DFT results

- ordered Sn0.5GeSi1.5N4 (Pm), under biaxial strain of +2.4% in the (001) plane: PBEsol distance from silicon to the furthest atom in its first coordination sphere 1.829 Å, out-of-plane strain normal to (001) -2.350 %
- MnP-type nickel monosilicide, under biaxial strain of +1.6% in the (001) plane: PBEsol distance from silicon to the furthest atom in its first coordination sphere 2.704 Å, out-of-plane strain normal to (001) -1.651 %
- TiSi2O6 (C222), under biaxial strain of +2% in the (001) plane: PBE distance from silicon to the furthest atom in its first coordination sphere 1.647 Å, out-of-plane strain normal to (001) -2.550 %
- IrCoGeSi (P21), [001] axis strained uniaxially by +2%: r²SCAN distance from silicon to the furthest atom in its first coordination sphere 3.124 Å, mean strain normal to the load axis -0.743 %
- GeSi2N4 (Pm), [010] axis strained uniaxially by +3%: PBEsol distance from silicon to the furthest atom in its first coordination sphere 1.788 Å, mean strain normal to the load axis -0.592 %
- SnSi5C2 (Cm), +1.5% biaxial strain in the (001) plane: r²SCAN distance from silicon to the furthest atom in its first coordination sphere 2.395 Å, out-of-plane strain normal to (001) -0.951 %
- Ti3PtSi4 (Pm), +1.5% uniaxial strain along [010]: PBE distance from silicon to the furthest atom in its first coordination sphere 2.802 Å, mean strain normal to the load axis -0.585 %
- ordered TiSi0.5Ge0.5N2O (P1), under biaxial strain of +1% in the (001) plane: PBEsol distance from silicon to the furthest atom in its first coordination sphere 1.754 Å, out-of-plane strain normal to (001) -0.956 %